{"formula": "La2Pt3NiIn2", "sg": "P3m1", "xc": "optB88-vdW", "near-Fermi-level density of states (DOS, window half-width ≈ 0.4 eV) [states/eV per atom]": 0.529}
{"formula": "Pt3S2Se2Te2", "sg": "Cm", "case": "neutral S interstitial, 36-atom cell", "xc": "rVV10", "remark": "doubtful: it relaxed to a cell whose proportions differ from the given one's by over 8%", "near-Fermi-level density of states (DOS, window half-width ≈ 0.4 eV) [states/eV per atom]": 0.313}
{"formula": "MgRh2In", "sg": "P4/mmm", "case": "neutral In-on-Rh antisite, 32-atom cell", "xc": "rev-vdW-DF2", "near-Fermi-level density of states (DOS, window half-width ≈ 0.4 eV) [states/eV per atom]": 0.286}
{"formula": "AuZn5", "sg": "P-62m", "case": "Al_Zn (next to 3 Au and 9 Zn), doped with 20% aluminum", "xc": "HISS", "near-Fermi-level density of states (DOS, window half-width ≈ 0.4 eV) [states/eV per atom]": 0.120}
{"formula": "Ca2MgCu4Si3", "sg": "P-4m2", "case": "Bi substituting for Si (4-fold site), 1 in 12", "xc": "GGA-PBEsol", "near-Fermi-level density of states (DOS, window half-width ≈ 0.4 eV) [states/eV per atom]": 0.394}
{"formula": "Hf3Si2", "sg": "P4/mbm", "case": "Au substituting for Hf (4-fold site), 1 in 24", "xc": "GGA-PBEsol", "near-Fermi-level density of states (DOS, window half-width ≈ 0.4 eV) [states/eV per atom]": 0.602}
{"formula": "silver indium diselenide", "sg": "P3m1", "xc": "r2SCAN meta-GGA", "near-Fermi-level density of states (DOS, window half-width ≈ 0.4 eV) [states/eV per atom]": 0.165}
{"formula": "La3PdCu3", "sg": "C2", "case": "Lu substituting for La (12-fold site), 1 in 15", "xc": "HSE06 hybrid DFT", "near-Fermi-level density of states (DOS, window half-width ≈ 0.4 eV) [states/eV per atom]": 0.650}
{"formula": "Ti3Ni", "sg": "Pm-3n", "case": "Hf_Ti, 1/24 substitution", "xc": "HSE06 hybrid DFT", "near-Fermi-level density of states (DOS, window half-width ≈ 0.4 eV) [states/eV per atom]": 0.838}
{"formula": "MgRu2B2", "sg": "P4/mbm", "case": "Pt_Ru, 1/12 substitution", "xc": "DFT-LDA", "near-Fermi-level density of states (DOS, window half-width ≈ 0.4 eV) [states/eV per atom]": 0.376}
{"formula": "ruthenium monoboride", "sg": "P-6m2", "xc": "HSE06 hybrid DFT", "near-Fermi-level density of states (DOS, window half-width ≈ 0.4 eV) [states/eV per atom]": 0.214}
{"formula": "Rh5PdSe8", "sg": "F222", "case": "S_Se (next to 1 Pd and 3 Rh), 1/16 substitution", "xc": "rev-vdW-DF2", "near-Fermi-level density of states (DOS, window half-width ≈ 0.4 eV) [states/eV per atom]": 0.536}